Calculations on Cs2BO2(OH) [No. 62] with hybrid DFT (HSE06) yield a calculated direct gap Eg^dir of 4.74 eV and a calculated E_gap with SO coupling of 4.74 eV.
With DFT (r2SCAN), we obtain for the Y-Co-Sn compound YCoSn2 [No. 63] an ωp of 2.92 eV, an rms band velocity at the Fermi level of 4.07 ×10⁵ m/s, a figure of merit ρ0λ of 25.8 ×10⁻¹⁶ Ω m², a minimum plasma energy ħω_p of 2.30 eV, a largest principal plasma frequency of 3.47 eV and a ρλ product along the best axis of 20.5 ×10⁻¹⁶ Ω m².
Calculations on La2PSe [No. 166] with r²SCAN+rVV10 yield an average Bader volume of La of 22.8 Å^3, an average Bader volume of P of 32.1 Å^3 and an average Bader volume of Se of 33.7 Å^3.
Calculations on the Cu-Ag-In compound CuAgIn2 [No. 38] with DFT (r2SCAN) yield a calculated electronic band gap of 0.0 eV.
With r²SCAN+rVV10, we obtain for holmium telluride (Ho2Te5) [No. 63] an average Bader charge of Ho of 1.75 e and an average Bader charge of Te of -0.70 e.
With r²SCAN+rVV10 shifted to the HSE06 gap, we obtain for cesium gold hydride (Cs3AuH4) [No. 44] a calculated blueshift of the absorption onset from the bandgap of 0.23 eV, a photon energy hν at the 10 per micron onset of direct absorption of 2.95 eV, an α at 589 nm (direct transitions only) of 0.00 per μm and a photovoltaic efficiency limit of a 0.5 μm film from direct optical transitions of 7.1 %.
With r²SCAN+U, we obtain for MnTeO2 [No. 166] a ρλ product along the least favorable axis of 77.5 ×10⁻¹⁶ Ω m².
Calculations on HfHCl3 [No. 46] with hybrid DFT (HSE06) yield a calculated direct gap Eg^dir of 5.20 eV, a calculated E_gap with SO coupling of 4.90 eV and a calculated spin-orbit-corrected direct band-gap energy of 5.17 eV.
With DFT (r2SCAN), we obtain for the Ba-Ca-Mg compound BaCa2Mg9 [No. 166] a Re(ε) at 633 nm of -13 and an imaginary permittivity ε″ at 633 nm of 11.
Calculations on molybdenum manganese aluminum carbide (MoMnAlC) [No. 164] with DFT (r2SCAN) yield a magnetization M of 0.0 μB per atom.
With DFT (r2SCAN), we obtain for ZrTiRu [Imma] an interband imaginary permittivity ε″ at 3 eV of 21 and an interband imaginary permittivity ε″ at 5 eV of 12.
Calculations on sodium scandium neptunium selenide (Na2Sc2NpSe6) [No. 12] with r²SCAN+rVV10 yield an electron effective mass m* of 3.70 m_e.